Crystal	Space group	System	Functional	Remark	Result
wurtzite ZnS alloyed with Mg at 50% of the cation sites	-	zero stress, single Zn<sub>24</sub>Mg<sub>24</sub>S<sub>48</sub> SQS, lowest-energy unconstrained switching path found, 48 f.u. reversed	HSE06 on r2SCAN+rVV10 geometries	not checked against measurements	switching barrier 59.0 meV per formula unit
amorphous InGaZnO<sub>4</sub> surface with 6.9 OH groups per nm²	-	band of the bend of OH bonded to Ga and In (the lower in wavenumber of 2 such; one mode per cell) at the reacting site before the step O-GaMe2* + H2O → O-GaMe(OH)* + CH4 (earlier: GaMe3 binds at O-H and loses Me as CH4), simulation cell of 1.2 nm²	DFT-PBEsol	not checked against measurements; one small patch, and a learned potential made the glass; noisy force constants	infrared intensity (per cell, field normal to the surface) 0.8 km/mol
wurtzite AlN	P6<sub>3</sub>mc	Ge–vacancy defect pair (GeAl–VN), N↑ − N↓ equivalent to 0 μB at q = 0 and 1 μB at q = -1, higher-lying local minimum at q = 0	DFT-HSE06	one charge is never the lowest (negative U); from an extrapolated curve; such barriers missed their lab check, and real ones can be far lower	classical capture barrier from the configuration-coordinate curves (electron capture at charge 0) 0.00 eV
adatom on Fe(110)	-	reaction FeCl2(PMe3)* → FeCl2(PMe3)(g) at the added Fe atom (originally bonded to 4 Fe), cell area 1.44 nm²	RPBE//r2SCAN+rVV10	not checked against measurements; a ligand lies nearer to the terrace than to the adatom; a state may be metastable	desorption energy of the etch product 2.00 eV
aminated (001) surface of monoclinic HfO<sub>2</sub> with 3.8 bridging NH<sub>2</sub> and 3.8 bridging OH groups per nm²	-	surface Hf atom (bonded to 5 O and N, and to O of the adsorbate; 1.2 Å below the adsorbate-free surface's top heavy atom) beside intact adsorbed EtOH, adsorption density 0.95 nm⁻²	HSE06 ΔSCF on r2SCAN+rVV10 geometries	its lab check passed, but had no case like this; the surface is metastable, as it has a lower form; less sure for a transition metal in a compound	core-level Hf 4f7/2 binding-energy shift (relative to the substrate's own line) -0.15 eV
non-crystalline In-Ga oxide of metal composition In:Ga = 1:5	-	Ga atom (neighbours O at 1.81, 1.83, 1.83 and 1.88 Å; nearest metal Ga at 2.99 Å; 2.67 Å from the defect) at interstitial H (charge +1; as a hydroxyl; nearest metals Ga at 2.4 Å, Ga at 2.5 Å, Ga at 2.7 Å, Ga at 2.7 Å and In at 3.5 Å)	LAK on r2SCAN geometries	such values missed their lab check; a learned potential made the glass; includes a lasting rearrangement of the glass	quadrupole coupling C_Q of ⁷¹Ga 10.7 MHz; field-gradient asymmetry η 0.85
amorphous SiO<sub>2</sub> surface with 4.1 OH groups per square nanometer	-	reaction O-H* + Si2Cl6 → O-SiCl3* + SiHCl3 (first ligand exchange; SiCl3 = trichlorosilyl), simulation cell of area 1.45 nm²	rev-vdW-DF2//r2SCAN+rVV10	r2SCAN+rVV10 missed its lab check on barriers; a lower path may exist; one patch of a glass that a learned potential made	activation barrier (from the adsorbed state) 1.55 eV; transition-state energy (relative to the separated reactants) 0.87 eV; reverse barrier (from the adsorbed products) 2.74 eV; overall barrier (largest rise from any state to a later one, desorption included) 1.55 eV
O vacancy near the Ge(001)/GeO<sub>2</sub> boundary (model no. 2)	-	1.5 Å into the Ge from interface 1, total charge +1, reaction: Ge-H-Ge → Ge-Ge + H on a nearby anion	HISS + transition-state theory with a kT/h prefactor	one path at one site in one model; the products have a lower arrangement; not checked against measurements	log10 of the zero-point-corrected reverse rate per second (at 125 °C) -7.0; log10 of the zero-point-corrected reverse rate per second (at 400 °C) 1.4
amorphous SiOCN with 11% H (modelled as Si40O40N18C10H14)	-	reaction Si-O + CH3OH → Si-OCH3 + H-O of one molecule with one Si-O bond, at one 1.62 Å bond picked as typical, with the attacked Si bonded to 2 O and 2 N, and the leaving O to 2 Si at an angle of 130° to the bond	transition-state theory on r2SCAN+rVV10	not checked against measurements; the glass is a bond-switching model; no tunnelling or back reaction	log10 of the prefactor in s⁻¹ (including the zero-point term, 25 °C) 13.9; log10 of the rate constant in s⁻¹ (once the molecule is beside the bond, 400 °C) -6.9; log10 of the rate per bond in s⁻¹ (in equilibrium with the gas at 1 bar, 400 °C) -15.2; log10 of the prefactor in s⁻¹ (including the zero-point term, 400 °C) 13.2; log10 of the rate constant in s⁻¹ (once the molecule is beside the bond, 900 °C) 1.4; log10 of the rate per bond in s⁻¹ (in equilibrium with the gas at 1 bar, 900 °C) -7.1
CoCl<sub>2</sub> on Co/Si-terminated CoSi(100) in the presence of preadsorbed iodine (5.1 × 10¹⁴ atoms/cm²)	-	A = 1.17 nm²	rev-vdW-DF2	the layer rearranges into a higher form than its reference, and a lower one may exist; the search may have missed a lower arrangement of the layer	net Bader charge on the adsorbate -0.70 e; work function change on adsorption 0.12 eV; highest harmonic wavenumber of the adsorbate 303 cm-1
clean (110) surface of InAs	-	reaction N2H4 → NHNH2* + H* (dissociative adsorption), surface supercell of 1.57 nm²	transition-state theory on HSE06-D3(BJ)//r2SCAN+rVV10	r2SCAN+rVV10 missed its lab check on barriers	log10 of the rate of crossing the barrier in s⁻¹ (from the gas at 1 Torr, per free site, 300 °C) -5.7; log10 of the rate of crossing the barrier in s⁻¹ (from the gas at 1 Torr, per free site, 400 °C) -4.6; log10 of the rate constant of crossing the barrier in s⁻¹ (from the adsorbed state, 100 °C) -14.1; log10 of the rate constant of crossing the barrier in s⁻¹ (from the adsorbed state, 200 °C) -8.6; log10 of the rate constant of crossing the barrier in s⁻¹ (from the adsorbed state, 300 °C) -5.1; log10 of the rate constant of crossing the barrier in s⁻¹ (from the adsorbed state, 400 °C) -2.6
Ge<sub>3</sub>N<sub>4</sub>	P6<sub>3</sub>/m	isostructural with β-Si<sub>3</sub>N<sub>4</sub>, shear plane (01-10), shear direction [0001], remaining stresses relaxed	DFT-r2SCAN	-	distance between the Ge-N neighbours that the load stretches most (at 0% shear strain) 1.836 Å; distance between the Ge-N neighbours that the load stretches most (at 1.4% shear strain) 1.836 Å; distance between the Ge-N neighbours that the load stretches most (at 3.5% shear strain) 1.837 Å; distance between the Ge-N neighbours that the load stretches most (at 7% shear strain) 1.841 Å; distance between the Ge-N neighbours that the load stretches most (at 10.5% shear strain) 1.847 Å; distance between the Ge-N neighbours that the load stretches most (at 14% shear strain) 1.857 Å
non-crystalline In-Ga oxide of metal composition In:Ga = 1:1	-	O atom (bonded to 2 In and 1 Ga; to 2 In and 2 Ga without the defect; 2.78 Å from the defect) at an O vacancy holding two H (charge 0; as two H on metals; the missing O was bonded to 3 In and 1 Ga; nearest metals In at 1.9 Å, In at 2.1 Å, Ga at 2.4 Å, In at 2.5 Å and In at 3.9 Å)	HSE06 on r2SCAN geometries	such values missed their lab check; a learned potential made the glass	quadrupole coupling C_Q of ¹⁷O 4.60 MHz
strontium interstitial in amorphous hydrogenated silicon, 10 at.% hydrogen	-	charge state +2, ground-state site in each structural model, averaged over models	DFT-r2SCAN	this method missed its lab check; a learned potential made the glass	distance from Sr to its nearest atom 2.44 Å
reaction Mo(Cp)* + H* → Mo* + CpH* on Si-terminated Mo5Si3(110)	-	-	r2SCAN+rVV10//rev-vdW-DF2	this method puts whole depositions too far uphill	reaction energy (each species adsorbed separately) 2.33 eV
gas-phase proton-transfer reaction Si(OCH<sub>3</sub>)<sub>4</sub> + N<sub>2</sub>H<sub>4</sub> → Si(NHNH<sub>2</sub>)(OCH<sub>3</sub>)<sub>3</sub> + CH<sub>3</sub>OH	-	-	transition-state theory with Eckart tunneling on PBE0-D3(BJ)//ωB97X-D3(BJ)	the same calculation in ωB97M-V missed its lab check on rates	log10 of the rate constant in cm³ molecule⁻¹ s⁻¹ (100 °C, high-pressure limit) -29.1; log10 of the rate constant in cm³ molecule⁻¹ s⁻¹ (200 °C, high-pressure limit) -26.1; log10 of the rate constant in cm³ molecule⁻¹ s⁻¹ (300 °C, high-pressure limit) -24.1; log10 of the rate constant in cm³ molecule⁻¹ s⁻¹ (400 °C, high-pressure limit) -22.6
diamond cubic Si	Fd-3m	C on Si's site next to Pt on Si's site, net spin 0 μB at charge 0 and 1 μB at charge -1	DD-r2SCAN	-	transition level above valence band (0/-1) 0.91 eV; transition level below conduction band (0/-1) 0.23 eV
C-type Sc<sub>2</sub>O<sub>3</sub>	-	Ar interstitial defect (Ar<sub>i</sub>)	DFT-r2SCAN	the spin is unsure; a lower state may be missing	unpaired electrons (charge 0) 0.0; unpaired electrons (charge -1) 1; local moment on the Ar atom (charge -1, in its PAW sphere) 0.00 μB
H<sub>3</sub>O⁺-mediated Si–N hydrolysis in the SiN_x cluster model SiF<sub>3</sub>-NHSiH<sub>3</sub> in aqueous acid	-	plus 6 explicit H2O, etchant conc. 1 M, proceeding associatively	PBE0-D3(BJ)/SMD//B3LYP-D4	this method missed its lab check; no saddle was found, so a constrained structure stands in for it	Gibbs energy of the fourth transition state relative to the separated reactants (Si-N breaks, 25 °C) 5.4 kJ/mol
reaction Mo((CH3)3CNH)((CH3)3CN)N* → Mo((CH3)3CN)N* + (CH3)3CNH* on Mo/N-terminated β-Mo2N(001)	-	-	harmonic transition-state theory on optB88-vdW//rev-vdW-DF2	the same calculation in rev-vdW-DF2 missed its lab check on barriers	log10 of the forward rate constant in s⁻¹ (200 °C) 2.1; log10 of the forward rate constant in s⁻¹ (300 °C) 3.9; log10 of the forward rate constant in s⁻¹ (400 °C) 5.3
anatase TiO2 (I41/amd) with W on 3.12% of the Ti sites (9.1×10²⁰ cm⁻³)	-	periodic array of neutral dopants, at the undoped r2SCAN lattice, no spin-orbit coupling	TASK on r2SCAN geometries	not checked against measurements	dopant scattering potential for electrons (rms matrix element times cell volume, between states 0.66 Å⁻¹ apart and 0.12 eV from the band edge) 44 eV Å³
alpha-quartz GeO<sub>2</sub>	P3<sub>1</sub>21	F–F defect pair (FO–FO), minimum-energy configuration at every charge state	DFT-HSE06	the pair may not be bound; energies and stresses disagree on it; its two charges lie on unlike sites or axes; not checked against measurements	pressure coefficient of the transition level's height above the valence band (+2/0) 29 meV/GPa; pressure coefficient of the transition level's depth below the conduction band (+2/0) 27 meV/GPa
CaSi<sub>2</sub>	R-3m	N–vacancy defect pair (N<sub>i</sub>–V<sub>Ca</sub>), in a hole beside the vacant site	LAK + defect scattering theory	not checked against measurements; less reliable, as a host atom has left its site; probably only metastable against splitting into two defects	residual resistivity in the dilute limit (averaged over directions) 83.7 μΩ cm per at.%
Pt solute at the Σ3 (112)[1-10] STGB in fcc Cu	-	solute concentration at the boundary of 1 atom/0.63 nm²	RPBE	the same calculation in r2SCAN missed its lab check	segregation energy from a substitutional site in bulk Cu (negative if bound) (most stable site) -0.08 eV
atomic chlorine on the silicon-terminated (112) face of tetragonal MoSi<sub>2</sub> precovered with fluorine at 14.5 atoms/nm²	-	A = 1.24 nm²	rev-vdW-DF2	the surface itself rearranges; the layer rearranges into a higher form than its reference, and a lower one may exist; the layer has a lower arrangement that the search missed; may include a further rebuilding of the surface	shortest bond from adsorbate Cl to surface Si 2.05 Å
Hf	P6<sub>3</sub>/mmc	Si at a substitutional site (SiHf)	PBEsol on r2SCAN geometries	not checked against measurements	solution energy (against bulk Si) -0.83 eV
beta-Ga<sub>2</sub>O<sub>3</sub> (010) (clean surface)	-	surface Ga atom (bonded to 5 O; 1.6 Å below the adsorbate-free surface's top heavy atom) beside reacted SiH(NMe2)3 (split into C4H12N2Si (on Ga and O), H (on Ga) and C2H6N (on Ga)), adsorption density 0.73 nm⁻²	PBEsol ΔSCF on r2SCAN+rVV10 geometries	its lab check passed, but had no case like this; the surface is metastable, as it has a lower form; other products may be lower	core-level Ga 2p3/2 binding-energy shift (relative to the substrate's own line) -0.03 eV
zincite (ZnO)	-	Ga–vacancy defect pair (GaZn–VZn), total magnetic moment 1 μB for q = 0 and 0 μB for q = -1	DFT-HSE06	such values missed their lab check	relaxation energy (charge 0, from the geometry of charge -1) 0.55 eV; Huang Rhys factor (charge 0, from the geometry of charge -1) 17; effective phonon energy (charge 0, along the 0/-1 configuration coordinate) 25 meV; relaxation energy (charge -1, from the geometry of charge 0) 0.87 eV; Huang Rhys factor (charge -1, from the geometry of charge 0) 24; effective phonon energy (charge -1, along the 0/-1 configuration coordinate) 32 meV
hexagonal La2O3	P-3m1	F on O's site next to Hf on La's site, in its lowest form at each charge	DD-r2SCAN	not checked against measurements	transition level above valence band (+2/+1) 5.19 eV; pressure coefficient of the transition level's height above the valence band (+2/+1) 23 meV/GPa; pressure coefficient of the transition level's depth below the conduction band (+2/+1) -20 meV/GPa
the reaction SiH3Cl* → SiH2Cl* + H* on Si-terminated tetragonal WSi2(112) precovered with 6.4 Br per nm²	-	1.24 nm² cell	RPBE//rev-vdW-DF2	the layer has a lower arrangement that the search missed; the surface itself rearranges; the layer rearranges into a higher form than its reference, and a lower one may exist	energy of the transition state relative to the gas-phase reactant 2.16 eV
single Y adatom on a MoTe<sub>2</sub> monolayer	-	-	DFT-PBEsol	the same calculation in r2SCAN+rVV10 missed its lab check on metal adatoms; a closer site of lower spin may have been missed	adsorption energy from the free atom (negative if bound) -2.190 eV
non-crystalline Ga-Zn oxide of metal composition Ga:Zn = 1:5	-	O atom (of a hydroxyl; neighbours Ga at 1.85 Å (which has 4 O), Zn at 1.93 Å (4 O); H at 1.012 Å; 1.01 Å from the defect) at interstitial H (charge -1; as a hydroxyl; nearest metals Ga at 2.2 Å, Ga at 2.5 Å, Zn at 2.6 Å, Zn at 2.6 Å and Zn at 2.9 Å)	DFT-r2SCAN	such values missed their lab check; a learned potential made the glass; it may ionize in a larger cell; metals trap two of the electrons, and in HSE06 such forms are almost never as stable as charge +1	quadrupole coupling C_Q of ¹⁷O 5.01 MHz; field-gradient asymmetry η 0.58